Computed values

DFT-r2SCAN gives epsilon-tungsten semicarbide an E_form of -0.01 eV/atom. Measurements on W2C (P-3m1) find a formation enthalpy of -26.4 kJ/mol (298 K).
DFT-PBE predicts that Heusler Ni2MgIn (Fm-3m) has a cell volume per atom of 14.8 Å^3/atom.
DFT-r2SCAN gives SnPb2Si3Ge6 (P31m) (-2.4% biaxial strain in the (0001) plane) (remark: doubtful) an E_strain of 14.23 meV/atom.
PET-OMat-S (machine-learned potential) predicts that PdSiC (F-43m) has a lowest q = 0 optical phonon frequency ν_opt (minus sign if imaginary) of 90.18 cm⁻¹.